Simulation summary

compound	space group	system	theory	a-axis length [angstrom]	lattice parameter b [angstrom]	c lattice constant [angstrom]	calculated density [g/cc]	mean distance to the closest neighbouring atom [angstrom]	minimum first-shell coordination distance d_min of Ba [angstrom]
Ba3As2P4N8O6	P-1	-2.4% uniaxial strain along [001]	r2SCAN	6.431	7.499	7.348	4.755	1.752	2.741